compound  space group  case  lab value  theory  remark  result
Ti4TaCrB4  P3m1, no. 156  -  -  DFT-HSE06  doubtful  ΔE_f -0.18 eV atom⁻¹
Bi5As4Se  Immm, no. 71  -  -  DFT-PBEsol  -  ΔE_f -0.05 eV atom⁻¹
KHg4Bi3  P4/mmm, no. 123  -3% biaxial strain in the (001) plane  -  DFT-r2SCAN  -  lattice strain Δd/d_0 of the (001) planes 5.523 %
Cu6TaVTe8  P-4m2, no. 115  -  -  DFT-PBEsol  -  volume 24.8 Å³ per atom
Nb3SnO6  P6322  -  -  DFT-PBEsol  -  ΔE_f -2.31 eV atom⁻¹
MoZrNbN2  R3m  on the lattice of HfZrNbN2  -  PBEsol+DMFT  -  maximum dynamically screened moment of a d shell in the paramagnetic state 0.171 μB; max. d-shell μ_inst 1.806 μB; mass enhancement factor 1.145
LuGaB2O6  R-3  -  -  AM05  -  reciprocal of the direction-averaged inverse hole effective mass 1.769 m0
Ca3ScPt4  P4/mmm  -  -  DFT-HSE06  -  theoretical E_gap 0.00 eV
Y2ScGaN4  Cmmm  on the lattice of Y2ScInN4  -  DFT-PBEsol  -  Debye temperature (elastic) 499.3 K
post-perovskite MgGeO3  -  -  MgGeO3 (phase not stated): formation enthalpy = -1208.3 kJ/mol (298 K)  optB88-vdW  -  ΔE_f -2.18 eV atom⁻¹
SiO2  P21/c  -1% biaxial strain in the (001) plane  unstrained SiO2 (hexagonal quartz-like): density = 2.65 g/cm³  DFT-PBEsol  -  cell parameter a 13.82 Å; unit-cell edge length b 4.982 Å; cell parameter along the c axis 17.44 Å; D_calc 2.072 g/cc; mean nearest-neighbour distance 1.614 Å; distance from silicon to the closest atom in its first coordination shell 1.605 Å
ordered MgTiIrIn0.5Al0.5  P-4m2, no. 115  +0.5% biaxial strain in the (001) plane  -  DFT (LDA)  -  theoretical min. direct gap 0.984 eV
LaW2SiGeC  P4mm  on the lattice of LaCr2SiGeC  -  PET-OMat-S (machine-learned potential)  -  incompressibility 261 GPa
ZrScAg8  C2/m  -  -  PET-MAD-S 1.6 (machine-learned potential)  without LO-TO splitting  highest optical phonon frequency at Γ 244 cm^-1
ordered Mg0.25Zn0.75O  Pm, no. 6  -0.75% uniaxial strain along [001]  -  rigid-ion Morse (force field)  -  strain energy 0.205 meV atom⁻¹; stress along the uniaxial loading direction (positive for tension) -0.746 GPa
Nb4Co3Ni3Ga2  Pm, no. 6  -  -  rMS-RPBEl  -  electronic density of states near the Fermi level (within about 0.4 eV) 1.109 states/eV per atom
TiCu6Al  Pmm2, no. 25  -  -  DFT-PBEsol  -  ΔE_f -0.13 eV atom⁻¹
Ba3Pd2Ag2  Immm, no. 71  -  -  PET-OMat-S (machine-learned potential)  -  ΔE_f -0.40 eV atom⁻¹
ScPb2TaO6  P4/mbm, no. 127  -  -  sX-LDA  -  theoretical E_gap 2.35 eV
C7H6FN3O4S2  P1, no. 1  -  -  HSE06+BSE  -  E_b^exc of the direct-exciton ground state 1.675 eV; optical gap (lowest bright exciton) 3.251 eV; refractive index at λ = 589 nm from the Bethe–Salpeter equation 1.867
BeCdZnSe3  Imm2  -2.4% uniaxial strain along [010]  -  DFT (LDA)  -  strain energy 3.325 meV atom⁻¹; stress along the uniaxial loading direction (positive for tension) -2.003 GPa
Hf4ZrN4  I4/m  -1.5% biaxial strain in the (001) plane  -  DFT-r2SCAN  -  lattice strain Δd/d_0 of the (001) planes 1.541 %
Ga2B3N5  Cm, no. 8  -1.5% biaxial strain in the (010) plane  -  DFT-r2SCAN  -  reciprocal of the direction-averaged inverse hole effective mass 0.623 m0; strain energy 8.566 meV atom⁻¹; mean in-plane normal stress in the tension-positive convention -11.41 GPa
SbAs3Se2Te4  Pm, no. 6  -  -  rSCAN  doubtful: it includes the strain energy of another functional's geometry  ΔE_f -0.06 eV atom⁻¹